r2SCAN on r2SCAN+rVV10 geometries gives a surface O atom (bonded to 4 La; 0.8 Å below the adsorbate-free surface's top heavy atom) beside reacted XeF2 (split into Xe (on La) and 2 × F (on La)) on bare hexagonal La2O3(0001) surface (0.83 nm⁻² coverage) (remark: other products may be lower; a little less sure, as it converged slowly) an O Bader charge (core-hole state, incl. hole charge) of -0.84 e.
r2SCAN on r2SCAN+rVV10 geometries predicts that a surface O atom (bonded to H and Al, and to Hf of the adsorbate; donating an H bond to O; 0.6 Å below the adsorbate-free surface's top heavy atom) beside intact adsorbed Hf(MeCp)2Me(OMe) on amorphous Al2O3 surface at a coverage of 7.2 OH per nm² (0.45 nm⁻² coverage) (remark: one small patch, and a learned potential made the glass; the surface is metastable, as it has a lower form; a bond of the surface opens) has a ground-state QTAIM charge of O of -1.43 e and an O Bader charge (core-hole state, incl. hole charge) of -0.86 e.
r2SCAN predicts that the (Mg_{Hf} + Ti_{Hf}) complex in m-HfO2 (in the q = -2 charge state) has a Q_O (Bader, single atom at r = 3.0 Å from the defect centre) of -1.33 e, a Q_O (Bader, single atom at r = 3.2 Å from the defect centre) of -1.33 e, a Q_O (Bader, single atom at r = 3.6 Å from the defect centre) of -1.33 e, a Q_O (Bader, single atom at r = 3.9 Å from the defect centre) of -1.35 e and an average partial charge from Bader analysis of 2 oxygen atoms 4.1 Å away from the defect center of -1.36 e.
r2SCAN on r2SCAN+rVV10 geometries predicts that an O atom (in C11H10Co2O5; bonded to C) of the adsorbed product of the step CCTBA → CO* + C11H10Co2O5* (CCTBA dissociates at its Co-C bond) on clean Mo(110) (0.89 nm⁻² coverage) (remark: the product may have lower forms) has a ground-state QTAIM charge of O of -1.15 e.
r2SCAN gives the (Ga_{Ge} + H_{i}) complex in argutite (GeO2) (charge 0, atom: O with 1 H at 0.99 Å, 2 Ge at 1.98 to 2.01 Å and 1 Ga at 2.06 Å, 1.0 Å from the defect) an O Bader charge q (ground state) of -1.30 e and a change in O Bader charge relative to the perfect crystal of -0.01 e.
r2SCAN gives the (N_{O} + Sr_{Hf}) complex in ordered Hf0.5Zr0.5O2 [Pc] (polar orthorhombic phase, Hf and Zr in alternate (001) planes, charge +1, on the O site with 2 Hf at 2.04 to 2.13 Å and 1 Zr at 2.17 Å, atom: O with 1 N at 1.46 Å, 1 Hf at 2.10 Å, 1 Zr at 2.31 Å and 1 Sr at 2.49 Å, 1.5 Å from the defect) an O Bader charge q (ground state) of -0.91 e and a change in O Bader charge relative to the perfect crystal of 0.41 e.
r2SCAN predicts that the (N_{O} + Vac_{O}) complex in zircon (ZrSiO4) (charge +3, atom: O with 1 N at 1.56 Å, 1 Si at 1.72 Å and 1 Zr at 2.18 Å, 1.6 Å from the defect) has an O Bader charge q (ground state) of -1.09 e and a change in O Bader charge relative to the perfect crystal of 0.39 e.
r2SCAN on r2SCAN+rVV10 geometries gives a surface O atom (bonded to H and Ta, and to Ta of the adsorbate; 2.2 Å below the adsorbate-free surface's top heavy atom) beside the adsorbed product of the step O-H* + Ta(NtBu)(NEt2)3 → O-Ta(NtBu)(NEt2)2* + HNEt2 on amorphous Ta2O5 surface at a coverage of 4.7 OH per nm² (0.79 nm⁻² coverage) (remark: one small patch, and a learned potential made the glass; the surface is metastable, as it has a lower form; the product may have lower forms) a ground-state QTAIM charge of O of -1.32 e and an O Bader charge (core-hole state, incl. hole charge) of -0.85 e.
r2SCAN on r2SCAN+rVV10 geometries predicts that an O atom (in C5H12AlO; bonded to C and Al, and to 2 Ta of the surface) of reacted AlMe2(OiPr) (split into C5H12AlO (on Ta) and H (on Ta)) on clean Ta(110) (0.81 nm⁻² coverage) (remark: other products may be lower) has a ground-state QTAIM charge of O of -1.37 e, an O Bader charge (core-hole state, incl. hole charge) of -0.85 e and an increase in the adsorbate's Bader electron population with the core hole (an overestimate of the charge transfer) of 0.60.
r2SCAN on r2SCAN+rVV10 geometries gives an O atom (in a molecule with no bond to the surface; bonded to C and Pd; one of 4 alike) of intact adsorbed Pd(acac)2 on OH-terminated α-cristobalite SiO2(101) bearing 4.9 single Si–OH groups per square nanometer (0.61 nm⁻² coverage) a ground-state QTAIM charge of O of -1.10 e, an O Bader charge (core-hole state, incl. hole charge) of -0.69 e, an increase in the adsorbate's Bader electron population with the core hole (an overestimate of the charge transfer) of 0.07 and an initial-state ΔBE(O 1s) range across like atoms (max − min) of 0.13 eV.
r2SCAN on r2SCAN+rVV10 geometries predicts that an O atom (in C5HF6O2; bonded to C, and to Si of the surface; one of 2 alike) of reacted hexafluoroacetylacetone (enol) (split into C5HF6O2 (on N and Si) and H (on N)) on clean β-Si3N4(0001) surface (0.67 nm⁻² coverage) (remark: the surface is metastable, as it has a lower form; other products may be lower) has a ground-state QTAIM charge of O of -1.29 e, an O Bader charge (core-hole state, incl. hole charge) of -0.75 e, an increase in the adsorbate's Bader electron population with the core hole (an overestimate of the charge transfer) of 0.36 and an initial-state ΔBE(O 1s) range across like atoms (max − min) of 0.16 eV.
r2SCAN on r2SCAN+rVV10 geometries gives an O atom (in C2H5O; bonded to C, and to Ga of the surface; accepting an H bond from O) of the adsorbed product of the step OH* + EtOH → OEt* + H2O on OH-terminated β-Ga2O3(010) with 5.8 terminal and 5.8 bridging hydroxyls per nm² (0.73 nm⁻² coverage) (remark: the product may have lower forms) a ground-state QTAIM charge of O of -1.24 e, an O Bader charge (core-hole state, incl. hole charge) of -0.73 e and an increase in the adsorbate's Bader electron population with the core hole (an overestimate of the charge transfer) of 0.28.